Computed values

Task: estimate the revTPSS result for MgCd2HgS4 (space group I-42m) (remark: doubtful: it includes the strain energy of another functional's geometry).
Answer: heat of formation -0.67 eV atom⁻¹

Task: estimate the PET-OMat-S (machine-learned potential) result for K4CuP2 (space group #166).
Answer: heat of formation -0.29 eV atom⁻¹

Task: estimate the v2-sregTM result for CoIr3Ge2 (space group #187) (at 6 GPa).
Answer: electronic DOS in a window of about ±0.2 eV centered on the Fermi energy 0.587 states/eV per atom

Q: What does EV93 give for GdNi2P2 (space group I4/mmm) (+1.6% uniaxial strain along [100])?
A: The magnetization M is 1.38 μ_B/atom.

Q: What does MACE-MPA-0+D3(BJ) (machine-learned potential) give for YAu3O6 (space group #12)?
A: The V/N is 14.1 Å³ per atom.

Task: estimate the WC result for MnFe4Pt3Ni4 (space group Pmmm).
Answer: magnetization M 1.54 μ_B/atom

Q: What does BLYP give for Hf5Ru4Co (space group P4/mmm)?
A: The electronic DOS in a window of about ±0.2 eV centered on the Fermi energy is 0.433 states/eV per atom.

Task: estimate the HSE06 result for MnCo2In (space group #225) (remark: doubtful).
Answer: longitudinal acoustic velocity (polycrystalline average) 4.634 km s⁻¹, S-wave velocity of the polycrystalline material 2.751 km s⁻¹ and Debye temperature from elastic constants 364.1 K

Q: What does PBEsol+SOC give for PdNi2 (space group #12)?
A: The electronic DOS in a window of about ±0.2 eV centered on the Fermi energy is 1.627 states/eV per atom, the highest spin moment of any atom is 0.731 μ_B and the largest magnitude of the atomic orbital moment μL is 0.061 μ_B.

Q: What does WC give for Zn2Sc3AlO8 (space group #166)?
A: The calculated Eg is 3.15 eV.

Task: estimate the r2SCAN result for Zr2Ti2W3N7 (space group #160) (with the lattice vectors of Zr2Ti2Cr3N7).
Answer: electronic DOS in a window of about ±0.4 eV centered on the Fermi energy 0.418 states/eV per atom

Task: estimate the LDA result for Fe2WCSn (space group #123) (+2% isotropic strain within the (001) plane).
Answer: magnetization M 0.65 μ_B/atom